Computed values

Co$_3$Ni$_8$ (C2/m, #12), (010) surface plane, Co$_3$Ni$_8$-terminated, with Co$_3$Ni$_8$ beneath / r2SCAN meta-GGA / surface energy 2.5 J/m^2
YPd3S4 (Pm-3n), (111) surface, ending in half a plane of Y over Pd3S4 / r2SCAN meta-GGA / surface energy 0.8 J/m^2
Ge$_3$Se$_2$Te (P3m1, #156), (11$\bar{2}$0) surface plane, Ge3Se2Te-terminated, with Ge3Se2Te beneath / r2SCAN+rVV10 / surface energy 0.5 J/m^2
Hf2AlN (R-3m), (10-14) surface, ending in Hf over AlN / r2SCAN meta-GGA / surface energy 1.5 J/m^2
Ag$_2$AlSc (Fm$\bar{3}$m, #225), (100) surface plane, terminated by a half-occupied layer of Ag, with ScAl beneath / r2SCAN meta-GGA / surface energy 1.5 J/m^2
NiAs-type AlP (P6$_3$/mmc, #194), (10$\bar{1}$0) surface plane, P-terminated, with 2 Al beneath / r2SCAN meta-GGA / surface energy 1.2 J/m^2
monoclinic CsHO$_4$S, (100) surface plane, O-terminated, with O and Cs beneath / r2SCAN meta-GGA / surface energy 0.2 J/m^2
Ni2Si (Pnma), (100) surface, ending in Ni over Ni and Si / r2SCAN meta-GGA / surface energy 2.0 J/m^2
AsCd$_2$Ge$_2$P$_3$ (C2, #5), (100) surface plane, terminated by a half-occupied layer of P, with CdGe beneath / r2SCAN meta-GGA / surface energy 0.8 J/m^2
LaAu (Pnma), (100) surface, ending in Au over La / r2SCAN meta-GGA / surface energy 1.0 J/m^2
C4H16I4N2O2Pb (P21/c), (001) surface, ending in I (out of HI) over H, H (out of HI) and H / r2SCAN+rVV10 / surface energy 0.2 J/m^2
CCr$_2$Si$_2$Y$_2$ (C2/m, #12), (001) surface plane, Si-terminated, with Y beneath / r2SCAN meta-GGA / surface energy 1.4 J/m^2
O$_6$TaV$_2$ (P4$_2$/mnm, #136), (100) surface plane, terminated by 3 O, with TaV$_2$ beneath / r2SCAN meta-GGA / surface energy 1.2 J/m^2
AlFe$_3$Ge (R$\bar{3}$m, #166), (10$\bar{1}$1) surface plane, FeAl-terminated, with Ge beneath / r2SCAN meta-GGA / surface energy 1.8 J/m^2
V10Mn (C2/m), (010) surface, ending in V10Mn over V10Mn / r2SCAN meta-GGA / surface energy 2.5 J/m^2
OZr$_3$ (P6$_3$22, #182), (10$\bar{1}$0) surface plane, Zr$_2$O-terminated, with 2 Zr beneath / r2SCAN meta-GGA / surface energy 2.0 J/m^2
H-BLaO$_3$ (P2$_1$/m, #11), (11$\bar{1}$) surface plane, O-terminated, with O and O beneath / r2SCAN meta-GGA / surface energy 0.6 J/m^2
C$_2$H$_4$LiO$_5$P (P2$_1$/c, #14), (010) surface plane, H-terminated, with Li beneath / r2SCAN+rVV10 / surface energy 0.3 J/m^2
KZn(HPO4)(H2PO4)·H2O(110) (No. 2), outermost layer H (out of HO), subsurface H (out of HO), O (out of HO), K, O (out of HO) and H2PO / r2SCAN meta-GGA / surface energy 0.3 J/m^2
CLa$_3$S$_2$ (Fddd, #70), (010) surface plane, La-terminated, with LaCS$_2$ beneath / r2SCAN meta-GGA / surface energy 0.6 J/m^2
Mg$_2$S$_8$TiY$_3$ (R$\bar{3}$m, #166), (10$\bar{1}$1) surface plane, terminated by a half-occupied layer of Y, with Mg beneath / r2SCAN meta-GGA / surface energy 0.8 J/m^2
Ba$_3$Hf$_2$S$_7$ (I4/mmm, #139), (001) surface plane, S-terminated, with Ba beneath / r2SCAN+rVV10 / surface energy 0.5 J/m^2
B$_{12}$Cs$_2$H$_{12}$ (Fm$\bar{3}$, #202), (331) surface plane, H-terminated, with a half-occupied layer of H, BH (out of B$_2$H), H (out of BH), B (out of BH), B (out of B$_2$H), B, CsH, a half-occupied layer of H, B, B, H and B beneath / r2SCAN meta-GGA / surface energy 0.1 J/m^2
CuGa$_2$PtSr (P4/nmm, #129), (103) surface plane, CuGa-terminated, with Pt beneath / r2SCAN meta-GGA / surface energy 1.0 J/m^2